[PBEsol+DMFT] TiMo4 (I4/m): largest lasting moment of a d shell in the paramagnet = 0.070 μB, largest instantaneous moment of a d shell = 1.753 μB, mass enhancement of the quasiparticles = 1.106
[PBEsol+DMFT] Sc2CoGa (P4/mmm): largest lasting moment of a d shell in the paramagnet = 0.452 μB, largest instantaneous moment of a d shell = 1.493 μB, mass enhancement of the quasiparticles = 1.585
[PBEsol+DMFT] Fe5CoGa2 (Pbam), -1.5% axial strain in the [100] direction: largest lasting moment of a d shell in the paramagnet = 1.896 μB, largest instantaneous moment of a d shell = 2.362 μB
[PBEsol+DMFT] SrPdSb2O6 (R3): largest lasting moment of a d shell in the paramagnet = 0.000 μB, largest instantaneous moment of a d shell = 1.111 μB
[PBEsol+DMFT] Cr3GaC2 (P63/mmc), +1% uniaxial strain along [11-20], other dimensions held: largest lasting moment of a d shell in the paramagnet = 0.560 μB, largest instantaneous moment of a d shell = 1.989 μB, mass enhancement of the quasiparticles = 1.487
[PBEsol+DMFT] CsKMoBr6 (F-43m), same cell size and shape as CsKUBr6: largest lasting moment of a d shell in the paramagnet = 1.893 μB, largest instantaneous moment of a d shell = 2.325 μB
[PBEsol+DMFT] VSnIrS6 (Cm): largest lasting moment of a d shell in the paramagnet = 0.198 μB, largest instantaneous moment of a d shell = 1.756 μB
[PBEsol+DMFT] Mn4Fe (I4/m): largest lasting moment of a d shell in the paramagnet = 1.371 μB, largest instantaneous moment of a d shell = 2.403 μB, mass enhancement of the quasiparticles = 3.080